titanium orthosilicate (TiSiO₄) (P2₁) was studied in PBEsol (remark: doubtful: it relaxed to a cell whose proportions differ from the given one's by over 8%), where its E_f equals -2.87 eV per atom.
PbSi₃C₄ (Amm2) (Imm2 order) was studied in PBEsol, where its relative energy vs. Amm2 ordering equals 0.000 meV per atom.
Within optB88-vdW, Mg₂PTe₂ (P6₃/mmc) (remark: doubtful) is found to have a density of states within about 0.2 eV of the Fermi energy of 0.696 states/eV per atom.
In2TeS (Fmmm) (+3% biaxial strain in the (010) plane) was studied in r2SCAN, where its first-shell Te bond distance (max.) equals 2.836 angstrom and its relative change in the (010) interplanar spacing equals -1.911 %.
ZrNbCN (P4/mmm) was studied in PET-MAD-S 1.6 (machine-learned potential) (remark: without LO-TO splitting), where its highest-frequency Γ mode without LO–TO splitting equals 549 1/cm.
Within rigid-ion Morse (force field), Mg₄ZrTiO₈ (C2/m) is found to have a lowest zone-center optical phonon frequency (negative if imaginary) of 154.6 1/cm.
TiHf (Pmm2) (+1% uniaxial strain along [100]) was studied in PBEsol, where its first-shell Hf bond distance (max.) equals 3.203 angstrom and its average transverse strain equals -0.209 %.
BiScAl₂O₆ (I-42m) (at 16 GPa) was studied in LDA, where its electron effective mass equals 0.27 m_0.